Simulation summary

the reaction CH3OH* → CH3* + OH* on Ru(10-15) precovered with 1.8 (EtCp) per nm², 1.69 nm² cell by r2SCAN+rVV10//rev-vdW-DF2 (remark: the same calculation in rev-vdW-DF2 missed its lab check on clean surfaces' barriers; any barrier to entering the layer is left out; only an estimate, as no saddle converged) -> energy of the transition state relative to the gas-phase reactant -0.39 eV
surface reaction Mo(CH₂CHCHCH₂)₃_ads → Mo(CH₂CHCHCH₂)₂(CH₂CHCHCH)_ads + H_ads on Mo(110) with 11.4 × 10¹⁴ cm⁻² of preadsorbed O, periodic surface cell of 1.75 square nanometres by optB88-vdW//rev-vdW-DF2 (remark: the same calculation in rev-vdW-DF2 missed its lab check on clean surfaces' barriers; the layer has a lower arrangement that the search missed; a lower path may have been missed; any barrier to entering the layer is left out) -> energy of the transition state relative to the gas-phase reactant -1.32 eV